[r²SCAN+rVV10//rev-vdW-DF2] the reaction N2H4* → 2 NH2* on Ru(0001) precovered with 1.9 chd per nm², 1.59 nm² cell, chd: 1,3-cyclohexadiene (remark: the same calculation in rev-vdW-DF2 missed its lab check on clean surfaces' barriers; any barrier to entering the layer is left out): apparent activation energy relative to the gas-phase reactant = -0.90 eV